Computed values

SrSeO₄(001) surface in P2₁/c, film thickness 3.5 Å by HSE06 -> CBM depth below vacuum 2.4 eV
Gd2S3-type Sc₂O₃(100) surface in Pnma, film thickness 8.4 Å by PBEsol -> CBM depth below vacuum 3.7 eV